crystal & symmetry & system & theory & average distance from each atom to its closest neighbor [angstrom] & shortest Sn–neighbor distance in the first coordination shell [angstrom] & maximum first-shell Sn–neighbour separation r$_{max}$ [angstrom] \\
\hline
HfSnO$_4$ & Cmmm, no. 65 & (100) biaxial strain, ε$_∥$ = +1.6%, ε$_⊥$ = 0 & GGA-PBE & 2.112 & 2.108 & 2.133 \\